Simulation summary

With PBEsol ΔSCF on r2SCAN+rVV10 geometries, we obtain for a Mn atom (in HMnS; bonded to S, and to 2 O of the surface) of the adsorbed product of the step O-Mn(EtCp)* + H2S → O-Mn(SH)* + EtCpH (earlier: Mn(EtCp)2 binds at O-H and loses EtCp as EtCpH) on (101) face of alpha-cristobalite SiO2 carrying 4.9 hydroxyls per square nanometre as single silanols (at a coverage of 0.61/nm²) (remark: not checked against measurements; the product may have lower forms; less sure, as electrons probably drifted into a level that the hole pulls down; about the mean of a spin-split line; less sure for a transition metal in a compound) a core-level Mn 2p3/2 binding-energy shift (relative to Mn bonded to 8 C in gaseous Mn(MeCp)(CO)3) of 0.46 eV.